* lithium cobalt tin sulfide (Li2CoSnS4) (I-42m): HSE06 calculated energy band gap 2.67 eV [experimental value: Li2CoSnS4 (monoclinic, Pc): band gap = 2.42 eV]